First-principles data

At the r²SCAN level, Hf3TiO8 [P-4m2] (remark: doubtful) shows a hole effective mass m_h* harmonically averaged over directions of 1.229 m₀. At the GGA-PBEsol level, In₂ScGa₂AlN₆ [Cm] (-0.5% strain applied along the [001] axis) shows a hole effective mass m_h* harmonically averaged over directions of 1.182 m₀, a total energy per atom referenced to zero strain of 0.193 meV/atom and a uniaxial stress (+ tensile, − compressive) of -0.905 GPa. According to PBE+D3(BJ), AuCu₂I₃ [P3m1] (remark: doubtful: the differences between the cells may be largely numerical noise or rounding) has a hole effective mass m_h* harmonically averaged over directions of 0.349 m₀. According to PBE+D3, Al₃P₂As [P3m1] has a hole effective mass m_h* harmonically averaged over directions of 0.315 m₀. According to GGA-PBE, defect chalcopyrite zinc aluminum selenide (-2% strain applied along the [001] axis) has a hole effective mass m_h* harmonically averaged over directions of 0.430 m₀, a total energy per atom referenced to zero strain of 1.208 meV/atom and a uniaxial stress (+ tensile, − compressive) of -0.760 GPa. According to WC, a sheet of Hf3S4Se2 (+0.75% biaxial strain in its plane) has a hole effective mass m_h* harmonically averaged over directions of 0.213 m₀. According to GGA-PBEsol, SrBiO₂I [Cmcm] has a hole effective mass m_h* harmonically averaged over directions of 1.714 m₀. At the DFT-LDA level, Ba2TiSnO6 [P4/mmm] (-0.5% biaxial strain in the (001) plane) shows a hole effective mass m_h* harmonically averaged over directions of 1.281 m₀. At the r²SCAN level, Rb2NaSbCl6 [Fm-3m] (on the lattice of Rb2CuSbCl6) shows a hole effective mass m_h* harmonically averaged over directions of 1.968 m₀. According to BLYP, YScAlN₃ [Imm2] (at 4 GPa) has a hole effective mass m_h* harmonically averaged over directions of 0.403 m₀. At the GGA-PBE level, Ga3AlO6 [Cm] (+2% biaxial strain in the (001) plane) (remark: doubtful) shows a hole effective mass m_h* harmonically averaged over directions of 0.912 m₀. At the r²SCAN+rVV10 level, ScB7N8 [Cm] (remark: doubtful) shows a hole effective mass m_h* harmonically averaged over directions of 1.657 m₀. According to rSCAN, LiPF₄ [P-43m] has a hole effective mass m_h* harmonically averaged over directions of 5.657 m₀. According to GGA-PBEsol, Y₃Sc₂InN₆ [Pm] has a hole effective mass m_h* harmonically averaged over directions of 0.435 m₀. At the GGA-PBEsol level, Li₄Mg₂SiGeO₈ [Pm] (remark: doubtful) shows a hole effective mass m_h* harmonically averaged over directions of 2.958 m₀. According to GGA-PBE, MgHfAs₂ [I-42d] (remark: doubtful) has a hole effective mass m_h* harmonically averaged over directions of 1.347 m₀. According to PBE+D3(BJ), CdZnGeO4 [Imma] (remark: doubtful) has a hole effective mass m_h* harmonically averaged over directions of 1.481 m₀. According to PBE+SOC, a 2D sheet of tungsten ditelluride (WTe₂) has a hole effective mass m_h* harmonically averaged over directions of 0.290 m₀. At the GGA-PBEsol level, Y₂TaNbO₈ [C2] (-2.25% (100) biaxial strain, out-of-plane dimension fixed) (remark: doubtful) shows a hole effective mass m_h* harmonically averaged over directions of 2.071 m₀. At the GGA-PBE level, Sr2SbPO6 [Fm-3m] (remark: doubtful) shows a hole effective mass m_h* harmonically averaged over directions of 0.852 m₀. According to MS2, BVO₄ [I-4] (at 2 GPa) (remark: doubtful) has a hole effective mass m_h* harmonically averaged over directions of 3.150 m₀. At the r²SCAN level, Hg₃Cd₃SeTe₅ [P3m1] (remark: doubtful: the gap is so narrow that the bands may be inverted) shows a hole effective mass m_h* harmonically averaged over directions of 0.068 m₀. At the optB88-vdW level, Na₂PdC₂ [P-3m1] (at 5 GPa) shows a hole effective mass m_h* harmonically averaged over directions of 1.803 m₀. According to GGA-PBE, Ti₂Si₃C₅ [R3m] has a hole effective mass m_h* harmonically averaged over directions of 0.747 m₀. At the GGA-PBE level, Cs₂TaNbO₆ [P4/mmm] (remark: doubtful) shows a hole effective mass m_h* harmonically averaged over directions of 0.582 m₀. At the r²SCAN level, Ba₃HfTi₂O₉ [P4/mmm] (remark: doubtful) shows a hole effective mass m_h* harmonically averaged over directions of 1.246 m₀. According to r²SCAN, Mg₄PdO₆ [R-3c] has a hole effective mass m_h* harmonically averaged over directions of 3.058 m₀. At the GGA-PBEsol level, YSc2In2N5 [Immm] shows a hole effective mass m_h* harmonically averaged over directions of 0.419 m₀. According to vdW-DF, Ta2O5 [Pmmn] (+0.75% biaxial strain in the (001) plane) has a hole effective mass m_h* harmonically averaged over directions of 2.245 m₀. According to GGA-PBE, Ba2LaTaO6 [R-3] (remark: doubtful) has a hole effective mass m_h* harmonically averaged over directions of 5.162 m₀. According to RPBE, cubic perovskite magnesium titanate (remark: doubtful) has a hole effective mass m_h* harmonically averaged over directions of 1.471 m₀. According to GGA-PBEsol, In2GaP2As [Imm2] has a hole effective mass m_h* harmonically averaged over directions of 0.106 m₀.